{"compound": "(101)-oriented α-cristobalite SiO2 with a single-silanol surface concentration of 4.9 × 10¹⁴ cm⁻²", "system": "C atom (in C6H16O4V; bonded to 3 H and C; one of 4 alike) of the adsorbed product of the step O-VO(OiPr)2* + H2O → O-V(OH)2(OiPr)2* (earlier: VO(OiPr)3 binds at O-H and loses OiPr as iPrOH), coverage 0.61 per nm²", "method": "HSE06 ΔSCF on r2SCAN+rVV10 geometries", "remark": "not checked against measurements; the product may have lower forms", "core-level C 1s binding-energy shift (relative to C bonded to 3 H and C in gaseous VO(OiPr)3) [eV]": -0.18}
{"compound": "hydroxylated monoclinic HfO2(001), with 7.6 bridging OH per nm²", "system": "C atom (bonded to H, 2 C and Hf, and to Hf of the surface) of intact adsorbed HfCp(NMe2)3, coverage 0.95 per nm²", "method": "r2SCAN ΔSCF on r2SCAN+rVV10 geometries", "remark": "not checked against measurements; partly dissociated, with a bond stretched by over 18%; at best metastable, as a reacted form is lower", "C 1s ΔBE relative to C bound to H, 2 C and Hf in gaseous CpHf[N(CH3)2]3 [eV]": -1.24, "initial-state part of the C 1s shift (relative to C bonded to H, 2 C and Hf in gaseous HfCp(NMe2)3) [eV]": -0.04, "core-hole screening contribution to the C 1s shift relative to C bonded to H, 2 C and Hf in gaseous (C5H5)Hf(NMe2)3 [eV]": -1.20}